Simulation summary

Ga2C2ON4 in R-3 by r2SCAN+rVV10 → formation energy per atom -0.4 eV/atom
W4CrFePtCu in Pma2 by r2SCAN → formation energy per atom 0.0 eV/atom